According to r2SCAN+rVV10, a Zr atom (in Cl3Zr; bonded to 3 Cl, and to 3 O of the surface) of reacted ZrCl4 (split into Cl3Zr (on In and O) and Cl (on In)) on clean bixbyite In₂O₃(111) surface (coverage 0.56 per nm²) (remark: other products may be lower) has a shortest bond length Zr-Cl of 2.34 Å, a longest bond length Zr-Cl of 2.63 Å, a shortest bond length Zr-O (to the surface) of 2.04 Å, a longest bond length Zr-O (to the surface) of 2.34 Å and a height above the adsorbate-free surface's top heavy atom of 1.0 Å.